wolfram [Im-3m, cubic], argon atoms randomly occupying tungsten lattice sites, 6.0 per 100 lattice sites | DFT-PBEsol | shortest distance from Ar to the nearest Ar 2.51 Å | shortest distance from Ar to the nearest W 2.42 Å | shortest distance from W to the nearest W 2.48 Å